formula	space group	theory	result
Na2PbPa2O7	Imm2	r²SCAN shifted to the HSE06 gap	n$_{a}$(589 nm) 1.98; n$_{b}$(589 nm) 2.04; c-axis refractive index at 589 nm 2.02
Y$_{6}$Sb$_{2}$AsTe$_{3}$	#12	r²SCAN+rVV10	avg. Bader vol. (Y) 16.8 Å^3; avg. Bader vol. (Sb) 40.9 Å^3; avg. Bader vol. (As) 35.1 Å^3; avg. Bader vol. (Te) 41.3 Å^3